Calculated properties

With RPBE, we obtain for the (31-1) surface of zirconium technetium carbide Zr2Tc2C3 [C2/m, monoclinic] an adsorption energy of intact CO (RPBE) of -1.33 eV.